With PBEsol on r2SCAN+rVV10 geometries, we obtain for a slab model of the tetragonal ZrO$_{2}$ (001) surface (P42/nmc, free-standing, 8 cation layers) (H$_{2}$O adsorbed on both surfaces at 2 per 26 Å² each, indexed to lattice parameters 3.6, 3.6 and 5.2 Å) (remark: the same calculation in r2SCAN+rVV10 missed its lab check; it may have no barrier to the lower form; only metastable) a specific surface energy (mean of both faces, relative to the crystal and free H2O at 0 K) of 0.10 J/m^2 and a mean H$_{2}$O uptake energy per molecule, relative to the adsorbate-free film (negative if downhill) of -1.016 eV.